rev-vdW-DF2 run on reaction Ti(CH3CH(CH3)O)4(NH)* → Ti(CH3CH(CH3)O)4* + NH* on N/Ti-terminated TiN(100) (remark: the barrier may be too low, as DFT didn't follow the whole path) finished: Ti-N distance in the transition state (breaking bond) = 3.20 Å, magnitude of the transition state's imaginary frequency (rigid slab) = 77 cm-1, net Bader charge on the adsorbate in the transition state = -1.42 e, zero-point correction to the forward barrier = 0.01 eV